Task: estimate the DFT-r2SCAN result for Mn5Ge (Cmmm, no. 65).
Answer: interband contribution to ε2 at 0.5 eV 58, interband contribution to ε2 at 0.75 eV 40, interband contribution to ε2 at 1 eV 30, interband contribution to ε2 at 1.25 eV 27, interband contribution to ε2 at 1.5 eV 19 and interband contribution to ε2 at 2 eV 17

Task: estimate the DFT-r2SCAN result for NbPdPt (Cmcm, no. 63).
Answer: interband contribution to ε2 at 0.5 eV 53, interband contribution to ε2 at 0.75 eV 35, interband contribution to ε2 at 1 eV 33, interband contribution to ε2 at 1.25 eV 31, interband contribution to ε2 at 1.5 eV 25 and interband contribution to ε2 at 2 eV 21

Q: What does DFT-r2SCAN give for CuAu7Ga2Sb2 (I4/mmm)?
A: The interband contribution to ε2 at 3 eV is 7.1 and the interband contribution to ε2 at 5 eV is 4.4.

Task: estimate the DFT-r2SCAN result for Ba2Pd6P3 (P-62m, no. 189).
Answer: interband contribution to ε2 at 3 eV 12 and interband contribution to ε2 at 5 eV 5.0

Task: estimate the DFT-r2SCAN result for Y3Cu2Al4 (C2/m, no. 12).
Answer: interband contribution to ε2 at 3 eV 12 and interband contribution to ε2 at 5 eV 8.2

Task: estimate the DFT-r2SCAN result for Ba3Mg7Ge4 (C2/m, no. 12).
Answer: interband contribution to ε2 at 3 eV 15 and interband contribution to ε2 at 5 eV 4.7

Task: estimate the DFT-r2SCAN result for Ca2Pd2Sb (C2/c, no. 15).
Answer: interband contribution to ε2 at 3 eV 8.3 and interband contribution to ε2 at 5 eV 5.8

Q: What does DFT-r2SCAN give for PdCu3Zn4 (I4/mmm)?
A: The interband contribution to ε2 at 0.5 eV is 79, the interband contribution to ε2 at 0.75 eV is 86, the interband contribution to ε2 at 1 eV is 26, the interband contribution to ε2 at 1.25 eV is 10, the interband contribution to ε2 at 1.5 eV is 5.5 and the interband contribution to ε2 at 2 eV is 2.5.